Computed values

DFT-r2SCAN run on Ba2Zn2O2TeSe in P3m1 finished: electrons per atom (filled shells, Ba 5p) = 5.9, band centre from the valence band top (filled shells, Ba 5p) = -11.82 eV, electrons per atom (filled shells, Zn 3d) = 10, band centre from the valence band top (filled shells, Zn 3d) = -6.41 eV, electrons per atom (filled shells, O 2p) = 5.4, band centre from the valence band top (filled shells, O 2p) = -2.17 eV
DFT-r2SCAN run on Ba6Rh2S in R-3 finished: electrons per atom (filled shells, Ba 5p) = 6.0, band centre from the Fermi level (filled shells, Ba 5p) = -14.15 eV, electrons per atom (filled shells, Rh 4d) = 9.1, band centre from the Fermi level (filled shells, Rh 4d) = -1.70 eV, electrons per atom (filled shells, S 3p) = 5.5, band centre from the Fermi level (filled shells, S 3p) = -3.48 eV
r2SCAN+rVV10 run on zirconium gallium telluride Zr2GaTe in Cmcm, No. 63 finished: electrons per atom (filled shells, Zr 4d) = 3.1, band centre from the Fermi level (filled shells, Zr 4d) = -2.01 eV, electrons per atom (filled shells, Ga 4s) = 1.0, band centre from the Fermi level (filled shells, Ga 4s) = -6.92 eV, electrons per atom (filled shells, Ga 4p) = 2.4, band centre from the Fermi level (filled shells, Ga 4p) = -2.66 eV
r2SCAN+rVV10 run on CeNBr in P4/nmm finished: electrons per atom (filled shells, Br 4p) = 5.3, band centre from the valence band top (filled shells, Br 4p) = -2.29 eV
r2SCAN+rVV10 run on cesium rubidium cadmium chloride CsRbCdCl4 in I4mm, No. 107 finished: electrons per atom (filled shells, Cl 3p) = 5.7, band centre from the valence band top (filled shells, Cl 3p) = -1.06 eV
DFT-r2SCAN run on CrMnAl24 in C2/m finished: electrons per atom (filled shells, Cr 3d) = 5.6, band centre from the Fermi level (filled shells, Cr 3d) = -1.61 eV, electrons per atom (filled shells, Mn 3d) = 6.1, band centre from the Fermi level (filled shells, Mn 3d) = -1.96 eV, electrons per atom (filled shells, Al 3p) = 2.1, band centre from the Fermi level (filled shells, Al 3p) = -4.07 eV
r2SCAN+U+rVV10 run on CdI2-type cobaltous bromide finished: electrons per atom (filled shells, Co 3d) = 7.3, band centre from the valence band top (filled shells, Co 3d) = -3.37 eV, electrons per atom (filled shells, Br 4p) = 5.5, band centre from the valence band top (filled shells, Br 4p) = -2.04 eV
DFT-r2SCAN run on CoBe12 in I4/mmm finished: electrons per atom (filled shells, Co 3d) = 7.9, band centre from the Fermi level (filled shells, Co 3d) = -2.00 eV